Calculated properties

a-SiO2 slab with 4.1 surface OH per nm², tetrakis(ethylmethylamido)hafnium adsorbed on a full inhibitor layer of (dimethylamino)trimethylsilane (bound by SiMe3(NMe2) + H* → SiC3H9* + C2H7N; 2.8 per nm²), cell footprint 1.45 nm² by r2SCAN+rVV10 (remark: one patch of a glass that a learned potential made; the slab has a lower form) → nearest-neighbour distance from the molecule's H to surface O 2.48 angstrom, height of the precursor's Hf relative to the undisturbed layer's topmost non-H atom 2.6 angstrom, net Bader charge of the adsorbed molecule 0.00 e